## MgSc6SnN8 in P-42m, no. 111
GW (G0W0@r2SCAN) results
calculated widest DOS gap near the Fermi level EF: 3.011 eV
calculated ε(lowest unoccupied) − ε(highest occupied): 3.011 eV

## NaAlSi in P4/nmm
WC results
formation enthalpy: -0.10 eV per atom

## CaLaInSn in F-43m, no. 216
LDA results
average DOS within approximately ±0.4 eV of the Fermi level: 0.693 states/eV per atom

## ordered Ba0.5Sr0.5ZrAs2O8 in C2/m, no. 12
PBEsol results
average volume per atom: 15.6 Å3/atom

## Hf3TiSe8 in R-3m, neutral Se interstitial, 24-atom cell, from the pure elements
SevenNet-l3i5+D3(BJ) (machine-learned potential) results
remark: doubtful
defect formation enthalpy ΔHf: 0.93 eV

## Zn3AlGa4 in R-3m, no. 166
PBEsol results
average volume per atom: 16.1 Å3/atom

## Co2Ni3 in I4/mmm
EAM (force field) results
elastic tensor component C44: 115.0 GPa
Poisson's ratio (Voigt–Reuss–Hill average): 0.314
longitudinal sound velocity vl (polycrystalline): 5.635 km s⁻¹
transverse wave speed cT in a polycrystalline solid: 2.933 km s⁻¹
Debye temperature from elastic constants: 439.4 K

## Pd7Al in Fm-3m, no. 225, neutral V_Pd (next to 12 Pd), periodic cell with 32 atoms
mBEEF results
average DOS within approximately ±0.4 eV of the Fermi level: 1.060 states/eV per atom